{"compound": "SnSiGe2", "space_group": "Pm", "system": "Pm site ordering, fraction of unlike pairs = 44%", "method": "PET-MAD-S 1.6 (machine-learned potential)", "total energy with respect to the Pm configuration with 56% unlike-atom pairs [meV atom⁻¹]": 14.78}
{"compound": "Zn2SeTe", "space_group": "Pm", "method": "PET-OMat-S (machine-learned potential)", "total energy with respect to the Pm configuration with 56% unlike-atom pairs [meV atom⁻¹]": 4.069}